Simulation summary

Task: estimate the HSE06+D3(BJ)//r²SCAN+rVV10 result for a 4-atom cobalt nucleus on the clean AlN(10-10) surface (most favorable adsorption geometry found, cluster unreacted with the surface) (remark: the same calculation in r2SCAN+rVV10 missed its lab check).
Answer: −E_form per atom of the adsorbed cluster, relative to isolated adatoms (positive = stable) 0.34 eV, E_bind per atom, free-atom reference (positive = stable) 2.69 eV and binding energy relative to separate adsorbed clusters of 2 and 2 atoms (positive if bound) -0.16 eV

Task: estimate the optB86b-vdW on r²SCAN geometries result for Li_i migration in cubic nickel silicide (NiSi2) (space group #225) (remark: not checked against measurements).
Answer: activation energy for migration in three dimensions 2.26 eV and highest saddle-point energy along the Li diffusion path relative to bulk Li 2.72 eV

Q: What does ωB97X-D3(BJ) give for a reaction intermediate of MoH(O)2Br + BH3 → MoH2(O)2 + BH2Br (ligand exchange, gas phase) (S = 0, new bonds formed and old bonds not yet broken)?
A: The separation of the boron and bromine atoms between which the reaction forms a bond is 2.12 Å and the Mayer bond order (MBO) of the B–Br bond created during the reaction is 0.76.

Task: estimate the r²SCAN result for the recoil ejection of S from the surface of surface obtained by adding 7.2 S atoms per nm² to bare Mo(110) (PKA: S with 4 S–Mo bonds to the surface, depth from topmost atom: 0.01 Å, direction: outward normal, cell: 0.84 nm², temperature: 0 K).
Answer: mean S-Mo bond length between it and the substrate before the kick 2.60 Å, net Bader charge of the kicked sulfur atom prior to recoil -0.69 e and average QTAIM charge of the Mo atoms directly bonded to it before the impulse 0.30 e

Q: What does r²SCAN+rVV10 give for Hf_1 on Rh(100) (remark: the program warned about an electronic state)?
A: The nearest-neighbour distance to Rh at the preferred adsorption site is 2.50 Å, the vertical adatom height in the most favourable adsorption site, referenced to the clean surface's outermost atom is 1.67 Å, the Bader charge q in the most favorable site is 1.40 e and the adatom local spin magnetic moment, magnitude, by Hirshfeld analysis at the energetically most favourable site is 0.00 Bohr magnetons.

Task: estimate the r²SCAN+rVV10 on rescaled r²SCAN geometries result for the bound B–vacancy pair, with the vacancy on the Ti site, in hexagonal titanium silicide (Ti5Si3) (space group #193) (the lowest of the inequivalent Ti sites, B next to 1 Si and 8 Ti, one Si atom moved from its own site to a site of Ti, including the vacancy's formation, B taken from α-rhombohedral B, removed Ti referred to the pure element) (remark: not checked against measurements; a site further from the vacancy may bind it more).
Answer: solution energy E_sol excluding zero-point energy 2.87 eV

Task: estimate the r²SCAN on HSE06 geometries result for F on O's site next to Ge on Al's site in alpha-Al2O3 (space group R-3c) (charge -1, spin 1/2, about C1 symmetry, nucleus: O with 4 Al at 1.87 to 1.98 Å, 2.89 Å from the atom with the most spin) (remark: this charge is never the stable one).
Answer: ¹⁷O NQCC 2.46 MHz and integrated spin magnetization in the atom's Voronoi volume 0.058 electrons

Task: estimate the RPBE on rescaled r²SCAN geometries result for an extra Cl atom in amorphous Al60Ti40 (in one cell, at the most stable site, with nearby atoms Ti 2.31, Ti 2.36, Ti 2.40, Ti 2.43, Al 2.57 Å away, without zero-point energy) (remark: not checked against measurements; the glass itself settled at a site, which makes this unsure; a most stable site has a host atom moved to another place, and a lower one may have been missed; a learned potential made the glass).
Answer: solution energy per atom at the most stable site relative to Cl2 gas -0.35 eV

Q: What does HSE06 ΔSCF on r²SCAN+rVV10 geometries give for an O atom (in CO2; bonded to C, and to Hf of the surface) of reacted CO2 (turned into CH2NO2 (with NH2 from the slab, on Hf)) on aminated monoclinic HfO2(001) slab with 3.8 NH2 and 3.8 OH per nm², both in bridge sites (surface coverage 0.95 nm⁻²) (remark: not checked against measurements; the surface is metastable, as it has a lower form; other products may be lower)?
A: The O 1s XPS chemical shift referenced to the O atom bonded to C in the free CO2 molecule is -4.98 eV.

Q: What does PBEsol on rescaled r²SCAN geometries give for B_i in tetragonal niobium nitride (Nb4N3) (space group #139) (P_B2H6 = P_H2 = 1 bar, solid solution only, compounds not considered) (remark: not checked against measurements; beyond the dilute limit, so only a formal value)?
A: The log10 of the equilibrium concentration of dissolved B in atoms per host atom at 100 °C is 19.0, the log10 of the equilibrium concentration of dissolved B in atoms per host atom at 400 °C is 12.3 and the log10 of the equilibrium concentration of dissolved B in atoms per host atom at 800 °C is 9.4.

Task: estimate the r²SCAN ΔSCF on HSE06 geometries result for a Si atom (bonded to 3 O at 1.58 to 1.62 Å and 1 Cl at 2.01 Å; bonded to the added Cl; 4.2 Å into the amorphous SiO2 from the interface) at a Si dangling bond (backed by three O) with added Cl (charge 0; 4.6 Å into the amorphous SiO2 from the interface) in a stack of SiO2-covered Si(110) (remark: atoms' shifts narrowly missed their lab check; one small model of the interface; the frozen core made Si's shifts 12% too large in test molecules).
Answer: Si 2p chemical shift relative to the same atom in the absence of the defect 0.55 eV

Q: What does HSE06 on r²SCAN geometries give for a Ga atom (bonded to 4 O; 3.34 Å from the defect) at an O vacancy holding one H (charge +1; as H on metal; the missing O was bonded to 3 Ga; nearest metals Ga at 1.7 Å, Ga at 2.1 Å, Ga at 2.3 Å, Ga at 3.3 Å and Ga at 3.3 Å) in Ga2O3 in the amorphous phase (remark: such values missed their lab check; a learned potential made the glass; the sign means little, as η is near 1)?
A: The nuclear quadrupole coupling constant C_Q of ⁷¹Ga is 18.5 MHz.

Q: What does HSE06 give for the oxygen vacancy with an added nitrogen atom near the interface of Al2O3 deposited on In0.5Ga0.5As(110) (distance to interface 1: 0.3 Å, in the a-Al2O3 that adjoins the (110)-oriented top surface of In0.5Ga0.5As there) (remark: one site in one model; includes a wider rearrangement of the stack; the carrier is trapped on other atoms nearby; not checked against measurements)?
A: The E_bind of N (isolated-atom reference, positive = stable against loss of the atom), same charge +1 with and without the atom is 5.51 eV.

Q: What does r²SCAN give for a Ga atom (bonded to 4 O; 2.92 Å from the defect) at interstitial H (charge +1; as a hydroxyl; nearest metals Ga at 2.5 Å, In at 2.6 Å, In at 2.7 Å, Ga at 2.9 Å and Zn at 3.0 Å) in In-Ga-Zn oxide (amorphous, 1:1:2 metal atomic ratio) (remark: such values missed their lab check; a learned potential made the glass; the sign means little, as η is near 1)?
A: The nuclear quadrupole coupling constant C_Q of ⁷¹Ga is -11.3 MHz and the quadrupolar asymmetry is 1.

Task: estimate the PBEsol result for I_Ge in diamond-cubic Ge (space group #227) (charge state +1) (remark: rough, as its electronic state depends on the k-points; the host's gap nearly or wholly closes in this functional; the force constants are rough).
Answer: spring constant along the I–Ge axis for each of the 4 nearest Ge atoms 1.6 eV/Å²

Task: estimate the r²SCAN result for an O atom (bonded to 1 Ga and 2 Zn; to 1 Ga and 3 Zn without the defect; 2.64 Å from the defect) at an O vacancy (charge +2; the missing O was bonded to 1 Ga and 3 Zn; nearest metals Ga at 2.0 Å, Zn at 2.1 Å, Zn at 2.6 Å, Zn at 2.7 Å and Ga at 3.2 Å) in amorphous Ga-Zn-O with Ga:Zn = 1:5 (remark: such values missed their lab check; a learned potential made the glass).
Answer: oxygen-17 quadrupolar coupling C_Q 5.27 MHz and quadrupolar asymmetry 0.23